A surface W atom (bonded to H and 10 W, and to Si of the adsorbate; 0.1 Å above the adsorbate-free surface's top heavy atom; one of 4 alike) beside reacted Si2H6 (split into 2 × SiH3 (on W)) on W(110) (clean surface) (coverage 0.88 per nm²) was studied in r2SCAN+rVV10 (remark: other products may be lower), where its bond distance R(W–H) equals 1.82 angstrom, its minimum bond distance r_min(W–W) equals 2.72 angstrom, its W-W bond length (max) equals 3.21 angstrom and its W–Si bond length to the adsorbate equals 2.51 angstrom.